Computed values

bare Rh(111), surface Rh atom (bonded to 9 Rh, and to Sn of the adsorbate; level with the adsorbate-free surface's top heavy atom) beside reacted Sn(NMe2)4 (split into C6H18N3Sn (on Rh) and C2H6N (on Rh)), coverage 1.01 per nm² by r²SCAN on r²SCAN+rVV10 geometries (remark: other products may be lower) => Bader atomic charge q(Rh) in the electronic ground state -0.24 e, Bader charge on Rh in the core-hole state, including the charge of the hole -0.32 e
the reaction Mo(HCl)NCl* → MoNCl* + HCl* on Mo/N-terminated β-Mo2N(001) by optB88-vdW//rev-vdW-DF2 (remark: the same calculation in rev-vdW-DF2 missed its lab check) => ETS − EIS, with the adsorbed reactant as initial state 0.35 eV
clean NiAl(110), C atom (bonded to H and 2 C, and to Ni of the surface) of intact adsorbed MgCp2, areal coverage of 1.08 per square nanometer by RPBE ΔSCF on r²SCAN+rVV10 geometries (remark: not checked against measurements; partly dissociated, with a bond stretched by over 18%) => core-level C 1s binding-energy shift (relative to C bonded to H, 2 C and Mg in gaseous MgCp2, after adding the adsorbate-free surface's work function) -1.24 eV
single gas-phase pair of neutral Sr and Rh atoms, zero of energy at infinitely separated atoms, lowest electronic state obtained by scalar-relativistic CCSD(T) (remark: not checked against measurements) => pair interaction energy at an interatomic distance of 0.45 Å 3487.3 eV, pair interaction energy at an interatomic distance of 0.5 Å 2502.9 eV, pair interaction energy at an interatomic distance of 0.6 Å 1402.8 eV, pair interaction energy at an interatomic distance of 0.7 Å 843.2 eV, pair interaction energy at an interatomic distance of 0.8 Å 515.1 eV, pair interaction energy at an interatomic distance of 0.9 Å 310.8 eV
HfO2(-111) (monoclinic, hydroxylated, terminal OH 2.3/nm², bridging OH 2.3/nm²), band of the O-H stretch of hydrogen-bonded OH bonded to two Hf (one mode per cell) at the reacting site before the step O-H* + SiMe2(NMe2)2 → O-SiMe2(NMe2)* + HNMe2, in-plane cell area of 1.3 nm² by rev-vdW-DF2 (remark: not checked against measurements) => infrared intensity per cell for polarization perpendicular to the surface 38 km/mol
orthorhombic ScSi (Cmcm, #63), (100) face, axes: 4.0 × 9.9 × 3.7 Å by rev-vdW-DF2 (remark: not checked against measurements) => surface energy per unit area 2.03 J m⁻²
the reaction SiClI3* → SiI3* + Cl* on Si-terminated Mo3Si(110) by r²SCAN+rVV10//rev-vdW-DF2 (remark: the same calculation in rev-vdW-DF2 missed its lab check; only an estimate, as no saddle converged; further bonds break past the saddle) => ETS − EIS, with the adsorbed reactant as initial state 0.86 eV, saddle-point energy with respect to the gaseous reactant -1.48 eV
hexagonal Co6Ge6Zr (P6/mmm, #191), DFT-r2SCAN optimised crystal structure by HSE => specific Sharvin conductance, (0001) plane 0.729 ×10¹⁵ S/m², specific Sharvin conductance, (10-10) plane 0.312 ×10¹⁵ S/m², specific Sharvin conductance, (11-20) plane 0.318 ×10¹⁵ S/m², specific Sharvin conductance, (10-11) plane 0.459 ×10¹⁵ S/m²
V_O in a-In-Ga-Zn-O (In:Ga:Zn = 4:1:1), 174-atom supercell, sample 6, EF at the CBM, referenced to ½O2 by r²SCAN (remark: a learned potential made the glass; not checked against measurements) => E_f + Em (lowest formation energy, long-range migration barrier), q = +2 2.33 eV
amorphous TiO2 film surface with an areal OH density of 4.1/nm², reaction O-H* + Ru(tmm)(CO)3 → O-Ru(CO)3(tmm·H)* (Ru(tmm)(CO)3 = tricarbonyl(trimethylenemethane)ruthenium) at a full inhibitor layer of aniline (bound by aniline + OH* → C6H6N* + H2O; 2.7 per nm²), surface cell area 1.46 nm², p = 10 Pa by transition-state theory on rev-vdW-DF2//r²SCAN+rVV10 (remark: not checked against measurements; an unconfirmed saddle; one patch of a glass that a learned potential made; other bonds change too; with estimated vibrations) => log10 of the reverse rate constant in s⁻¹ at 250 °C -3.9
glassy SiO2, one Ne atom, at one cell's limiting aperture, a ring window of 9 Si and 9 O atoms, centered 2.22 Å from the closest atom of the undeformed glass, nearest contact Ne–O 2.41 Å by rev-vdW-DF2 on r²SCAN+rVV10 geometries (remark: not checked against measurements; a learned potential made the glass) => permeation barrier (highest point on the lowest-barrier path through the glass, relative to the free gas) 0.46 eV, diffusion barrier (highest point on the lowest-barrier path through the glass, relative to the lowest-energy site) 0.53 eV
abstraction SiCl(CH3)3(g) + H(g) → Si(CH3)3(g) + HCl(g) by ωB97M-V//ωB97X-D3(BJ) => ΔH_rxn at 298 K 72.2 kJ/mol, Gibbs free energy of reaction at 100 °C and 1 bar 54.7 kJ/mol, Gibbs free energy of reaction at 200 °C and 1 bar 50.4 kJ/mol, Gibbs free energy of reaction at 300 °C and 1 bar 46.4 kJ/mol, Gibbs free energy of reaction at 400 °C and 1 bar 42.6 kJ/mol